Computed values

Q: What does r2SCAN on HSE06 geometries give for carbon on the silicon site paired with a vanadium atom occupying a silicon lattice site in 4H-SiC [P63mc] (4H polytype, charge 0, spin 1/2, on the quasi-cubic site of Si and the quasi-cubic site of Si, about C1 symmetry, nucleus: C with 3 Si at 1.87 to 1.88 Å and 1 V at 1.99 Å, 1.99 Å from the atom with the most spin) (remark: in a test radical the isotropic part was over 25% off the all-electron value)?
A: The isotropic HFCC for ¹³C is -15.9 MHz and the dipolar part of the ¹³C hyperfine interaction, (A∥ − A_iso)/2 is 1.09 MHz.

Q: What does PBEsol on HSE06 geometries give for an oxygen substitutional paired with an oxygen substitutional (O_C–O_C) in cubic C [Fd-3m] (charge -1, spin 1/2, about Cs symmetry, nucleus: C with 4 C at 1.49 to 1.55 Å, 1.49 Å from the atom with the most spin)?
A: The isotropic HFCC for ¹³C is -11.9 MHz, the dipolar part of the ¹³C hyperfine interaction, (A∥ − A_iso)/2 is 0.88 MHz and the local spin population from Voronoi analysis is 0.002 electrons.